tetragonal AgLiO in P4/mmm, no. 123 was studied in PBEsol, where its DOS near E_F (about ±0.4 eV) equals 0.127 states/eV per atom.

Within PBEsol, HfTiZr2Se8 in C222 is found to have a DOS near E_F (about ±0.4 eV) of 0.246 states/eV per atom.

Within WC, hexagonal Co₇Si₄ in P-6m2, no. 187 (FM ordering) (remark: doubtful: the average over energy may be far from the value at the Fermi level itself, and can even change the other way) is found to have a DOS near E_F (about ±0.4 eV) of 1.019 states/eV per atom.

Fe5ZnO8 in F-43m was studied in PBE (remark: doubtful), where its DOS near E_F (about ±0.4 eV) equals 0.510 states/eV per atom and its spin polarization P close to the Fermi level equals -41.32 %.

cubic Ni₂Mn₃Si in Fd-3m, no. 227 was studied in PBEsol, where its DOS near E_F (about ±0.4 eV) equals 0.759 states/eV per atom, its spin polarization P close to the Fermi level equals -23.84 % and its largest local spin magnetic moment μ_spin equals 3.207 μB.

Within PBE, ZrTiTa2Ir4Si4 in Pm (-3% biaxial strain in the (001) plane) is found to have a DOS near E_F (about ±0.4 eV) of 0.505 states/eV per atom, an E(ε) − E(0) of 36.10 meV atom⁻¹ and a mean biaxial stress (tension positive) of -12.92 GPa.

orthorhombic Ni₅Pt in Cmmm, no. 65 (FM ordering) was studied in PBE, where its DOS near E_F (about ±0.4 eV) equals 1.502 states/eV per atom, its spin polarization P close to the Fermi level equals -64.77 % and its largest local spin magnetic moment μ_spin equals 0.747 μB.

monoclinic Mn₃WO₈ in C2/m, no. 12 was studied in r²SCAN, where its DOS near E_F (about ±0.4 eV) equals 0.195 states/eV per atom, its spin polarization P close to the Fermi level equals 37.52 % and its largest local spin magnetic moment μ_spin equals 3.500 μB.

Within WC, monoclinic Ir₃WO₈ in P2/m, no. 10 is found to have a DOS near E_F (about ±0.4 eV) of 0.504 states/eV per atom.

Within PBEsol, trigonal Co₈NbMo₂Ti in P3m1, no. 156 is found to have a DOS near E_F (about ±0.4 eV) of 1.541 states/eV per atom, a spin polarization P close to the Fermi level of -1.70 % and a largest local spin magnetic moment μ_spin of 0.289 μB.

monoclinic Sn₃TiS₄Se₄ in C2/m, no. 12 (uniaxially strained by -1.2% along [001]) was studied in WC, where its DOS near E_F (about ±0.4 eV) equals 0.284 states/eV per atom.

monoclinic Sn₆Cu₅Au in C2/m, no. 12 (uniaxially strained by +1.5% along [100]) was studied in TPSS, where its DOS near E_F (about ±0.4 eV) equals 0.347 states/eV per atom, its E(ε) − E(0) equals 0.945 meV atom⁻¹ and its uniaxial stress σ (positive in tension) equals 0.978 GPa.

Within PBE+D3(BJ), trigonal Mo₂Nb₂SSe₇ in P3m1, no. 156 (+1% biaxial strain parallel to (0001)) (remark: doubtful) is found to have a DOS near E_F (about ±0.4 eV) of 0.382 states/eV per atom.

Within rev-vdW-DF2, orthorhombic MoNb in Cmmm, no. 65 is found to have a DOS near E_F (about ±0.4 eV) of 0.656 states/eV per atom.

Within PBE, monoclinic W₂Nb₂S₅TeSe₂ in Pm, no. 6 ([010]–[100] shear strain: +3.38%) is found to have a DOS near E_F (about ±0.4 eV) of 0.338 states/eV per atom.

Within PBE, orthorhombic Cu₅Ni₅La₂ in Amm2, no. 38 (-4.5% biaxial strain parallel to (001)) is found to have a DOS near E_F (about ±0.4 eV) of 0.521 states/eV per atom, an E(ε) − E(0) of 37.85 meV atom⁻¹ and a mean biaxial stress (tension positive) of -9.222 GPa.

trigonal Bi₃Sb₃Se₄S₂ in P3m1, no. 156 (at 1.5 GPa) was studied in PBEsol+D3(BJ), where its DOS near E_F (about ±0.4 eV) equals 0.154 states/eV per atom.

Within LDA, monoclinic NiCoSi₄ in C2/m, no. 12 (-4.5% biaxial strain parallel to (010)) is found to have a DOS near E_F (about ±0.4 eV) of 0.203 states/eV per atom, an E(ε) − E(0) of 64.09 meV atom⁻¹ and a mean biaxial stress (tension positive) of -20.19 GPa.

Within AM05, tetragonal Sb₅AlAs₆ in P-4m2, no. 115 (at 6 GPa) is found to have a DOS near E_F (about ±0.4 eV) of 0.371 states/eV per atom.

Within PBEsol, BaSr2Ru3O9 in P4/mmm (+1% biaxial strain in the (100) plane, other dimensions held) (remark: doubtful) is found to have a DOS near E_F (about ±0.4 eV) of 0.592 states/eV per atom, a largest local spin magnetic moment μ_spin of 1.278 μB and an E(ε) − E(0) of 3.026 meV atom⁻¹.

Within PBE, monoclinic ordered Hf₀.₇₅Ti₀.₂₅N in P2₁/m, no. 11 is found to have a DOS near E_F (about ±0.4 eV) of 0.323 states/eV per atom.

tetragonal RuIr in P4/mmm, no. 123 (in the IrMn lattice) was studied in TPSS, where its DOS near E_F (about ±0.4 eV) equals 0.818 states/eV per atom.

Within PBEsol, orthorhombic NiWZr in Imma, no. 74 (treated as non-magnetic) is found to have a DOS near E_F (about ±0.4 eV) of 1.230 states/eV per atom.

Within PBE, monoclinic VMo₂WTe₈ in Pm, no. 6 (+1% biaxial strain parallel to (001)) is found to have a DOS near E_F (about ±0.4 eV) of 0.367 states/eV per atom.